Calculated properties

Task: estimate the DFT (r2SCAN) result for LaY₂Ni₂CuSi₅Se (space group Pmmn).
Answer: formation energy -0.96 eV per atom